Computed values

With r2SCAN molecular dynamics, we obtain for the recoil ejection of Ge from the surface of bare Si0.5Ge0.5(100), with buckled dimers (p(2×2)) (kick along the outward normal to the Ge atom, which has 2 Ge-Ge and 1 Ge-Si bonds to the surface and is outermost, 1.22 nm² cell at 0 K, one trajectory after a recoil of 7.518 eV) a force pulling the Ge atom back toward the surface at 131.34 fs of 0.89 eV/Å and a force pulling the Ge atom back toward the surface at 171.09 fs of 0.45 eV/Å.